{"formula": "hexagonal gallium(III) nitride", "case": "Sc–N defect pair (Sc_Ga–N_i), net spin 1 μB at charge 0 and 0 μB at charge -1", "xc": "DFT (r2SCAN)", "mass-weighted atomic displacement between the relaxed 0 and -1 charge states [amu^½ Å]": 3.52, "maximum atomic displacement between charge states 0 and -1 [angstrom]": 0.57}
{"formula": "rhombohedral perovskite lanthanum aluminum oxide", "case": "Fe atom occupying an Al lattice site (Fe_Al), net spin 4 μB at charge +1 and 5 μB at charge 0", "xc": "DFT (r2SCAN)", "mass-weighted atomic displacement between the relaxed +1 and 0 charge states [amu^½ Å]": 1.96, "maximum atomic displacement between charge states +1 and 0 [angstrom]": 0.12}
{"formula": "theta-aluminium oxide", "sg": "C2/m, no. 12", "case": "N atom occupying an O lattice site (N_O), on the O site with 3 Al neighbours at a mean 1.83 Å, net spin 0 μB at charge +3 and 1 μB at charge +2", "xc": "DFT (r2SCAN)", "remark": "it has rearranged away from the named sites; the same atoms are lower as another defect; one charge would lose its carrier to a band", "mass-weighted atomic displacement between the relaxed +3 and +2 charge states [amu^½ Å]": 4.56, "maximum atomic displacement between charge states +3 and +2 [angstrom]": 0.65}
{"formula": "beta-gallia", "case": "Mo atom occupying a Ga lattice site (Mo_Ga), on the Ga site with 4 O neighbours at a mean 1.84 Å, net spin 0 μB at charge +3 and 1 μB at charge +2, in a metastable form at charge +2", "xc": "hybrid DFT (HSE06)", "mass-weighted atomic displacement between the relaxed +3 and +2 charge states [amu^½ Å]": 3.20, "maximum atomic displacement between charge states +3 and +2 [angstrom]": 0.22}